{"compound": "Hf3CrAl3Ge2", "space_group": "P31m", "system": "neutral Al vacancy, 27-atom cell, from the pure elements", "method": "DFT-r2SCAN", "remark": "doubtful", "defect formation energy [eV]": 1.6}
{"compound": "Zr3Se2Te4", "space_group": "P-3m1", "system": "neutral Zr vacancy (next to 6 Te), 36-atom cell, from the pure elements", "method": "r2SCAN+rVV10", "remark": "doubtful: it includes the strain energy of another functional's geometry", "defect formation energy [eV]": 5.4}
{"compound": "Ge₄Pt₃RuSr₂", "space_group": "No. 115", "system": "neutral missing platinum atom (V_Pt) (5-fold site), 30 atoms per supercell, pure elements as reference", "method": "DFT-HSE06", "remark": "doubtful: it includes the strain energy of another functional's geometry", "defect formation energy [eV]": 2.2}
{"compound": "Ba₂GePt₆Sn", "space_group": "No. 12", "system": "neutral platinum self-interstitial (Ptᵢ), 30 atoms per supercell, pure elements as reference", "method": "DFT-r2SCAN", "defect formation energy [eV]": 0.7}
{"compound": "La₄Pt", "space_group": "No. 87", "system": "neutral oxygen interstitial (Oᵢ), 25 atoms per supercell, pure elements as reference", "method": "DFT-PBEsol", "defect formation energy [eV]": -5.3}
{"compound": "GeS", "system": "neutral missing germanium atom (V_Ge) in a sheet, supercell size: 32 atoms, chemical potential limit: Ge-rich", "method": "DFT (LDA)", "remark": "doubtful: it includes the strain energy of another functional's geometry", "defect formation energy [eV]": 2.3}
{"compound": "SnSiGe2", "space_group": "Pmc21", "system": "neutral Si-on-Sn antisite (site 2 of 2), 32-atom cell, from the pure elements", "method": "GAM", "remark": "doubtful: it includes the strain energy of another functional's geometry", "defect formation energy [eV]": -0.6}
{"compound": "Ag₆AlMg", "space_group": "No. 123", "system": "neutral missing aluminum atom (V_Al), 32 atoms per supercell, pure elements as reference", "method": "MS1", "remark": "doubtful: it includes the strain energy of another functional's geometry", "defect formation energy [eV]": 1.4}
{"compound": "Hf₅K₄O₁₂", "space_group": "No. 164", "system": "neutral missing oxygen atom (V_O) (3-fold site), 42 atoms per supercell, pure elements as reference", "method": "DFT-PBEsol", "defect formation energy [eV]": 6.3}
{"compound": "GaAlSe3", "system": "neutral Al vacancy in a sheet, 60-atom cell, from the pure elements", "method": "r2SCAN+D3(BJ)-ATM", "remark": "doubtful: it includes the strain energy of another functional's geometry", "defect formation energy [eV]": 5.2}
{"compound": "C₄O₃Ti₈", "space_group": "No. 12", "system": "neutral carbon self-interstitial (Cᵢ), 30 atoms per supercell, pure elements as reference", "method": "MACE-MPA-0 (machine-learned potential)", "defect formation energy [eV]": -1.7}
{"compound": "Y3NiCu2Al3", "space_group": "P31m", "system": "neutral Al vacancy, 27-atom cell, from the pure elements", "method": "DFT-HSE06", "remark": "doubtful: it includes the strain energy of another functional's geometry", "defect formation energy [eV]": 2.3}
{"compound": "Ca₃N₃Nb", "space_group": "No. 63", "system": "neutral missing calcium atom (V_Ca) (4-fold site), 28 atoms per supercell, pure elements as reference", "method": "PET-OMat-S+D3(BJ) (machine-learned potential)", "defect formation energy [eV]": 4.1}
{"compound": "HfTi4C2N3", "space_group": "C2/m", "system": "neutral N vacancy (next to 2 Hf and 4 Ti), 30-atom cell, from the pure elements", "method": "optPBE-vdW", "remark": "doubtful: it includes the strain energy of another functional's geometry", "defect formation energy [eV]": 3.1}
{"compound": "RaPdO3", "space_group": "P63mc", "system": "neutral Ra vacancy, 30-atom cell, from the pure elements", "method": "DFT-HSE06", "remark": "doubtful: it includes the strain energy of another functional's geometry", "defect formation energy [eV]": 10.2}
{"compound": "AlCaGa₂Pd₄", "space_group": "No. 166", "system": "neutral missing palladium atom (V_Pd) (14-fold site), 32 atoms per supercell, pure elements as reference", "method": "DFT-HSE06", "remark": "doubtful: it includes the strain energy of another functional's geometry", "defect formation energy [eV]": 2.0}